compound & space group & theory & remark & result \\
\hline
CuCrO2 & R-3m & revPBE+D3 & the highest polar mode's & TO(Γ) frequency 675 cm⁻¹ \\
galenobismutite (PbBi2S4) & - & BLYP & it relaxed far from the starting structure & elastic tensor component C33 56.0 GPa; elastic tensor component C44 16.7 GPa; elastic tensor component C66 1.4 GPa \\